Computed values

1. Zr2NbSe(001) slab in P4/nmm: r²SCAN WF 4.02 eV
2. ScAu2Sn in Fm-3m: r2SCAN, with independent particles 193 nm k value of the film 2.14, film refractive index at 193 nm 1.49, absorber thickness for OD = 3 at λ = 193 nm 51 nm
3. Cu5Si3(30-31) slab in P6_3/mcm: r²SCAN (remark: perhaps lowered by a distortion) surface formation energy 0.42 J m⁻²
4. Mg3W3Si4O10S6F2 in P-1: DD-r2SCANH with spin-orbit coupling calculated electronic band gap 2.49 eV
5. Mo4ReN3 in P3m1: r²SCAN incompressibility 355 GPa
6. Zr6ON2(120) slab in Pnnm: r²SCAN WF 3.75 eV
7. InSnTaO6 in P321: r²SCAN E_form -2.32 eV per atom
8. Ra2YBiO6 in Fm-3m: HSE calculated electronic band gap 3.57 eV
9. Cs4Li3Fe2Cr3O16 in P3: r2SCAN+U net magnetization 0.04 μ_B/atom
10. Cd2AuGaTe4 in I-42m: r²SCAN ρ 6.40 g/cm3, energy above the convex hull of competing phases 28 meV per atom, cohesive energy 2.59 eV per atom
11. double perovskite La2NiMnO6 in P2_1/c: r2SCAN+U ρ 6.93 g/cm3, energy above the convex hull of competing phases -49 meV per atom
12. CsNaIn2Te4 in P4/mcc: r2SCAN+rVV10 net magnetization 0.00 μ_B/atom